Computed values

According to r2SCAN+rVV10, the band of the Si-O stretch of OH bonded to Hf and Si (mixed with the torsion of OH bonded to Si; 2 modes per cell) at the reacting site before the step Hf-O-H* + SiH(NMe2)3 → Hf-O-SiH(NMe2)2* + HNMe2 (earlier: HfCl4 binds at O-H and loses Cl as HCl, then H2O replaces the grafted group's Cl with OH, releasing HCl (three times)) on alpha-cristobalite SiO2 (101) surface carrying 4.9 × 10¹⁴ single silanols/cm² (cell area 1.6 nm²) (remark: such values missed their lab check in r2SCAN+rVV10) has an intensity-weighted mean harmonic frequency of 843 1/cm and a harmonic vibrational frequency upon H-to-D isotopic substitution of 731 1/cm.